Simulation summary

crystal	symmetry	case	method	remark	result
Ge6SiC	Cm	(010) face, thickness t = 7.5 Å	PBEsol	doubtful: the gap is so narrow that the bands may be crossed or inverted	computed E_gap 0.0 eV
MoOBr4	I4	F substitutional on O, 1/5 substitution	r2SCAN+rVV10	-	cell spin magnetic moment 1 μ_B; maximum spin magnetic moment on a single atom 0.325 μ_B
ordered Ga0.5Al0.5Sb	Cm	-	LDA	-	mean atomic volume 28 Å³ per atom
Rb2NaInI4	P2/m	Tl substitutional on In, 1/4 substitution	HSE06	-	computed largest energy gap near the Fermi level 3.539 eV; computed E_LUMO − E_HOMO 3.539 eV
Rb2NiF5	P4/mmm	-	HSE06	-	computed largest energy gap near the Fermi level 2.859 eV; computed E_LUMO − E_HOMO 2.859 eV; maximum spin magnetic moment on a single atom 0.914 μ_B
Co2Pt2Ni5	C2/m	(001) surface, 10.8 Å film	r2SCAN+rVV10	-	total magnetic moment per atom 1.0 μB/atom
TiV3Mo4Pd4	I4mm	-	PBEsol	-	mean atomic volume 15 Å³ per atom
Fe2CoNi3	Cmmm	(100) face, thickness t = 6.9 Å	r2SCAN	-	surface energy 2.6 J/m2